Sr₄MoO₆ (C2/c, no. 15) / r2SCAN+U shifted to the HSE06 gap / calculated absorption edge offset above Eg: 0.02 eV / direct absorption edge (α = 10 μm⁻¹): 3.67 eV / direct optical absorption coefficient α at λ = 589 nm: 1.2 per μm / theoretical maximum power conversion efficiency of a 0.5 μm thick solar cell from direct absorption: 13.6 %
Ag₂RhV₂S₆ (P1̄, no. 2) / r2SCAN shifted to the HSE06 gap / calculated absorption edge offset above Eg: 0.09 eV / direct absorption edge (α = 10 μm⁻¹): 2.22 eV / direct optical absorption coefficient α at λ = 589 nm: 2.7 per μm / theoretical maximum power conversion efficiency of a 0.5 μm thick solar cell from direct absorption: 25.4 %
Ba₆Bi₂PN (P2₁/c, no. 14) / r2SCAN+rVV10 shifted to the HSE06 gap / calculated absorption edge offset above Eg: 0.34 eV / direct absorption edge (α = 10 μm⁻¹): 2.06 eV / direct optical absorption coefficient α at λ = 589 nm: 12 per μm / theoretical maximum power conversion efficiency of a 0.5 μm thick solar cell from direct absorption: 24.6 %
Rb₂CoPd₂S₄ (Fmmm, no. 69) / r2SCAN+rVV10 shifted to the HSE06 gap / calculated absorption edge offset above Eg: 0.20 eV / direct absorption edge (α = 10 μm⁻¹): 2.40 eV / direct optical absorption coefficient α at λ = 589 nm: 1.1 per μm / theoretical maximum power conversion efficiency of a 0.5 μm thick solar cell from direct absorption: 16.8 %
CuCdAlS₃ (Cm, no. 8) / r2SCAN shifted to the HSE06 gap / calculated absorption edge offset above Eg: 0.32 eV / direct absorption edge (α = 10 μm⁻¹): 3.45 eV / direct optical absorption coefficient α at λ = 589 nm: 0.82 per μm / theoretical maximum power conversion efficiency of a 0.5 μm thick solar cell from direct absorption: 17.7 %
K2Li2NpTe4 (C2/m) / r2SCAN+rVV10 shifted to the HSE06 gap / calculated absorption edge offset above Eg: 0.17 eV / direct absorption edge (α = 10 μm⁻¹): 1.85 eV / direct optical absorption coefficient α at λ = 589 nm: 17 per μm / theoretical maximum power conversion efficiency of a 0.5 μm thick solar cell from direct absorption: 26.9 %
DyTm₂N₃ (P3̄m1, no. 164) / r2SCAN shifted to the HSE06 gap (remark: 4f levels left out) / calculated absorption edge offset above Eg: 0.51 eV / direct absorption edge (α = 10 μm⁻¹): 1.53 eV / direct optical absorption coefficient α at λ = 589 nm: 20 per μm / theoretical maximum power conversion efficiency of a 0.5 μm thick solar cell from direct absorption: 18.1 %
CaYbInS4 (Pnma) / r2SCAN+rVV10 shifted to the HSE06 gap / calculated absorption edge offset above Eg: 0.00 eV / direct absorption edge (α = 10 μm⁻¹): 2.24 eV / direct optical absorption coefficient α at λ = 589 nm: 0.00 per μm / theoretical maximum power conversion efficiency of a 0.5 μm thick solar cell from direct absorption: 18.4 %
Fe2ScSnO6 (P1) / r2SCAN+U shifted to the HSE06 gap / calculated absorption edge offset above Eg: 1.44 eV / direct absorption edge (α = 10 μm⁻¹): 3.35 eV / direct optical absorption coefficient α at λ = 589 nm: 0.00 per μm / theoretical maximum power conversion efficiency of a 0.5 μm thick solar cell from direct absorption: 1.7 %
CsAmCl₃ (P4/mbm, no. 127) / r2SCAN+rVV10 shifted to the HSE06 gap / calculated absorption edge offset above Eg: 0.13 eV / direct absorption edge (α = 10 μm⁻¹): 2.94 eV / direct optical absorption coefficient α at λ = 589 nm: 0.00 per μm / theoretical maximum power conversion efficiency of a 0.5 μm thick solar cell from direct absorption: 16.2 %
K₂BePo₂ (Ibam, no. 72) / r2SCAN shifted to the HSE06 gap + SOC / calculated absorption edge offset above Eg: 0.07 eV / direct absorption edge (α = 10 μm⁻¹): 2.78 eV / direct optical absorption coefficient α at λ = 589 nm: 2.8 per μm / theoretical maximum power conversion efficiency of a 0.5 μm thick solar cell from direct absorption: 24.4 %
Rb₄La₃PuO₈ (R3̄m, no. 166) / r2SCAN shifted to the HSE06 gap / calculated absorption edge offset above Eg: 0.17 eV / direct absorption edge (α = 10 μm⁻¹): 5.76 eV / direct optical absorption coefficient α at λ = 589 nm: 0.00 per μm / theoretical maximum power conversion efficiency of a 0.5 μm thick solar cell from direct absorption: 11.6 %
TiVO₃ (R3̄, no. 148) / r2SCAN+U shifted to the HSE06 gap / calculated absorption edge offset above Eg: 0.26 eV / direct absorption edge (α = 10 μm⁻¹): 1.93 eV / direct optical absorption coefficient α at λ = 589 nm: 51 per μm / theoretical maximum power conversion efficiency of a 0.5 μm thick solar cell from direct absorption: 19.8 %
AcTc₂O₈I (P3̄m1, no. 164) / r2SCAN shifted to the HSE06 gap / calculated absorption edge offset above Eg: 0.06 eV / direct absorption edge (α = 10 μm⁻¹): 2.54 eV / direct optical absorption coefficient α at λ = 589 nm: 0.00 per μm / theoretical maximum power conversion efficiency of a 0.5 μm thick solar cell from direct absorption: 14.6 %
K₂MnH₅ (P4/mmm, no. 123) / r2SCAN shifted to the HSE06 gap / calculated absorption edge offset above Eg: 0.65 eV / direct absorption edge (α = 10 μm⁻¹): 3.52 eV / direct optical absorption coefficient α at λ = 589 nm: 0.022 per μm / theoretical maximum power conversion efficiency of a 0.5 μm thick solar cell from direct absorption: 8.6 %
Sr2InZrS5 (Cmc21) / r2SCAN shifted to the HSE06 gap / calculated absorption edge offset above Eg: 0.16 eV / direct absorption edge (α = 10 μm⁻¹): 0.86 eV / theoretical maximum power conversion efficiency of a 0.5 μm thick solar cell from direct absorption: 16.0 %
CaCd₂Sb₂ (P3̄m1, no. 164) / r2SCAN+rVV10 shifted to the HSE06 gap / calculated absorption edge offset above Eg: 0.24 eV / direct absorption edge (α = 10 μm⁻¹): 2.03 eV / direct optical absorption coefficient α at λ = 589 nm: 12 per μm / theoretical maximum power conversion efficiency of a 0.5 μm thick solar cell from direct absorption: 22.7 %
LiTl₃Te₂S₆ (C2/m, no. 12) / r2SCAN shifted to the HSE06 gap / calculated absorption edge offset above Eg: 0.32 eV / direct absorption edge (α = 10 μm⁻¹): 1.44 eV / direct optical absorption coefficient α at λ = 589 nm: 36 per μm / theoretical maximum power conversion efficiency of a 0.5 μm thick solar cell from direct absorption: 16.4 %
SmTiO₃ (Pnma, no. 62) / r2SCAN+U shifted to the HSE06 gap (remark: 4f levels left out) / calculated absorption edge offset above Eg: 0.29 eV / direct absorption edge (α = 10 μm⁻¹): 2.56 eV / direct optical absorption coefficient α at λ = 589 nm: 0.033 per μm / theoretical maximum power conversion efficiency of a 0.5 μm thick solar cell from direct absorption: 13.4 %
CsNa₂Au₃Sb₂ (R3̄m, no. 166) / r2SCAN+rVV10 shifted to the HSE06 gap / calculated absorption edge offset above Eg: 0.03 eV / direct absorption edge (α = 10 μm⁻¹): 1.29 eV / direct optical absorption coefficient α at λ = 589 nm: 48 per μm / theoretical maximum power conversion efficiency of a 0.5 μm thick solar cell from direct absorption: 17.8 %
YAgSeS (Cmm2, no. 35) / r2SCAN shifted to the HSE06 gap / calculated absorption edge offset above Eg: 0.65 eV / direct absorption edge (α = 10 μm⁻¹): 3.04 eV / direct optical absorption coefficient α at λ = 589 nm: 0.0077 per μm / theoretical maximum power conversion efficiency of a 0.5 μm thick solar cell from direct absorption: 8.7 %
W₂MoTe₂Se₄ (P3m1, no. 156) / r2SCAN shifted to the HSE06 gap + SOC / calculated absorption edge offset above Eg: 0.70 eV / direct absorption edge (α = 10 μm⁻¹): 1.77 eV / direct optical absorption coefficient α at λ = 589 nm: 19 per μm / theoretical maximum power conversion efficiency of a 0.5 μm thick solar cell from direct absorption: 10.6 %
Sr₂Cu₂ZnO₂S₂ (I4/mmm, no. 139) / r2SCAN shifted to the HSE06 gap / calculated absorption edge offset above Eg: 0.23 eV / direct absorption edge (α = 10 μm⁻¹): 3.82 eV / direct optical absorption coefficient α at λ = 589 nm: 0.00 per μm / theoretical maximum power conversion efficiency of a 0.5 μm thick solar cell from direct absorption: 10.4 %
BaCdOSe (P6₃mc, no. 186) / r2SCAN+rVV10 shifted to the HSE06 gap / calculated absorption edge offset above Eg: 0.02 eV / direct absorption edge (α = 10 μm⁻¹): 3.38 eV / direct optical absorption coefficient α at λ = 589 nm: 0.00 per μm / theoretical maximum power conversion efficiency of a 0.5 μm thick solar cell from direct absorption: 9.0 %